Computed values

Hf5ZrVSb2 [Amm2] was studied in WC, where its calculated electronic band gap equals 0.00 eV.

A neutral Pd vacancy in Fe2RhPd [P4/mmm] (32-atom cell, from the pure elements) was studied in SevenNet-l3i5 (machine-learned potential), where its formation energy E_f equals 1.46 eV.